First-principles data

pair of neutral As and Xe atoms in vacuum, lowest electronic state found, relative to the separate atoms
functional: scalar-relativistic r²SCAN
remark: not checked against measurements
interaction energy (3.5 Å apart): 0.079 eV
interaction energy (3.75 Å apart): 0.025 eV